Computed values

We ran r²SCAN+rVV10 on the etch step *AlCl2 + HCl(g) → *AlCl2-Cl + H (on 1 Cl) (HCl splitting its H-Cl bond; once the site has reacted with 2 HCl) on bare α-Al2O3(1-102) (1.22 nm² cell) (remark: not checked against measurements; a lower path may exist) and found that its activation barrier (from the adsorbed state) is 0.78 eV and its transition-state energy (relative to the separated reactants) is 0.04 eV.
We ran r2SCAN on an unsupported 1.48-nm-thick nanosheet with (110) faces, made of Al1 Os1 [Pm3̄m] (7 atomic layers thick, [001] transport at 300 K, states projected onto atom-centered spheres) and found that its share of the ballistic conductance (layer 1 from the top, Al/Os) is 16.2 %, its share of the ballistic conductance (layer 2 from the top, Al/Os) is 14.8 %, its share of the ballistic conductance (layer 3 from the top, Al/Os) is 12.5 % and its share of the ballistic conductance (layer 4 from the top, Al/Os) is 12.9 %.
When Sr on Hf's site in HfO2 [Pca21] (net spin 2 μB at charge +2 and 1 μB at charge +1, in a metastable form at charge +1) is calculated with HISS (remark: the same atoms are lower as another defect; such values missed their lab check), the relaxation energy (charge +2, from the geometry of charge +1) is 1.39 eV, the Huang Rhys factor (charge +2, from the geometry of charge +1) is 49, the effective phonon energy (charge +2, along the +2/+1 configuration coordinate) is 24 meV, the relaxation energy (charge +1, from the geometry of charge +2) is 1.50 eV, the Huang Rhys factor (charge +1, from the geometry of charge +2) is 51 and the effective phonon energy (charge +1, along the +2/+1 configuration coordinate) is 26 meV.
When the gas-phase dissociation CoCp(NMe3)⁻ (in loosely held pieces) → Co(NMe3) + Cp⁻ is calculated with ωB97M-V//ωB97X-D3(BJ) (remark: not checked against measurements; the ion is at best metastable; a dipole-bound anion wouldn't show in this basis), the dissociation energy at 0 K is 1.11 eV.